Computed values

DFT (PBEsol) predicts that the (010) surface of Ge2STe (space group Cm) (6.0 Å film) has an electron affinity of 4.23 eV.

PBEsol+U predicts that a (112̄0) slab of NaCrSe₂ (space group R3̄m, No. 166) (7.4 Å thick film) has an electron affinity of 4.32 eV.

PBE+D3(BJ) gives a (101̄0) slab of 2H-silicon carbide (5.4 Å layer with hydrogen surface passivation) an electron affinity of 1.62 eV.

WC gives the (010) surface of InGa2As3 (space group Imm2) (18.7 Å film) an electron affinity of 4.34 eV.

DFT-LDA gives the (100) surface of AlTaO4 (space group I-4m2) (3.8 Å film) an electron affinity of 3.85 eV.

DFT-LDA predicts that a (0001) slab of A-type yttrium oxide (11.8 Å thick film) has an electron affinity of 2.48 eV. Experimentally, Y2O3 (Ia-3) has an electron affinity of 1.84 eV.

rSCAN predicts that an isolated sheet of MoSeTe (space group P6₃mc, No. 186) (layer number N = 1) (remark: doubtful) has an electron affinity of 3.48 eV.

PBEsol+D3(BJ) gives a (100) slab of Ga₂AlNAs₂ (space group I4̄m2, No. 119) (3.8 Å thick film) an electron affinity of 4.53 eV.

r²SCAN+D3(BJ) gives a sheet of Ga2TeSe (space group P63mc) (3 layers) (remark: doubtful) an electron affinity of 3.64 eV.

vdW-DF-cx predicts that the (010) surface of GeSn2N4 (space group P21/m) (6.6 Å film) has an electron affinity of 5.29 eV.

HSE06@PBE predicts that a (112̄0) slab of Mg₃STe₂ (space group P3m1, No. 156) (10.9 Å thick film) has an electron affinity of 3.07 eV.

DFT-LDA gives a sheet of Ge2SSe (space group P21/m) (4 layers) an electron affinity of 3.90 eV.

PBE+D3(BJ) gives a (110) slab of rocksalt aluminum nitride (7.2 Å thick film) an electron affinity of 3.71 eV. As measured, AlN (P63mc) has an electron affinity of 1.9 eV.

optB88-vdW gives a (110) slab of Ba₂S₃ (space group I4₁md, No. 109) (4.2 Å thick film) an electron affinity of 2.59 eV.

PBE0@PBE predicts that a sheet of brucite MgH2O2 (space group P-3m1) (1 layer) has an electron affinity of 0.64 eV.

PBE0+D3(BJ) gives a (101̄0) slab of wurtzite indium arsenide (11.2 Å thick film) an electron affinity of 3.71 eV. Measurements on InAs (cubic, F-43m) find an electron affinity of 4.9 eV.

HSE06@PBE gives a (010) thin film of Hg₂ZnTe₃ (roughly 13 Å in thickness, a {110} face of the cubic parent, outermost tellurium substituted with sulfur) an electron affinity of 4.49 eV.

r2SCAN meta-GGA gives an isolated sheet of Sb₂AsPO₈ (remark: doubtful) an electron affinity of 2.67 eV.

HSE06 hybrid DFT gives a sheet of GeSb2Se2Te2 (space group R3m) (2 layers) (remark: doubtful) an electron affinity of 5.59 eV.

DFT (PBEsol) predicts that the (11-20) surface of Cd2SSe (space group R-3m) (3.9 Å film) has an electron affinity of 4.34 eV.

DFT (PBEsol) gives a (100) slab of AgBiSCl₂ (space group Cmcm, No. 63) (8.0 Å thick film) an electron affinity of 4.34 eV.

DFT (PBE) predicts that a (110) slab of PbSnO₂ (space group Imma, No. 74) (7.9 Å thick film) has an electron affinity of 3.16 eV.

DFT (PBEsol) gives a (010) film of Ga2Se3 (about 12 Å thick, with S for the outermost Se) an electron affinity of 4.30 eV.

DFT-LDA predicts that an isolated sheet of MnBiSbTe₄ (space group R3m, No. 160) (2 ML) (remark: doubtful) has an electron affinity of 4.19 eV.